First-principles data

α-cristobalite SiO₂(101) with a single-silanol density of 4.9 nm⁻², band of the C-C stretch of CH bonded to two C (mixed with the bend of CH bonded to two C; the 2nd highest in wavenumber of 4 such; one mode per cell) at the reacting site after the step O-H* + SiPh(OMe)3 → O-SiPh(OMe)2* + MeOH, 1.6 nm² surface cell by rev-vdW-DF2 (remark: not checked against measurements; the product may have lower forms) => IR intensity per cell with the field normal to the surface 0.2 km/mol
otherwise H-covered Si(001)-2×1, band of the Ge-Si stretch of SiH3 bonded to Ge (2 modes per cell) at the reacting site after the step Si2H6(g) → SiH3* + SiH3* (at neighbouring atoms of two dimers in one row (bare Ge and bare Ge)), 2.4 nm² cell by rev-vdW-DF2 (remark: not checked against measurements; the product may have lower forms) => IR intensity per cell with the field normal to the surface 0.0 km/mol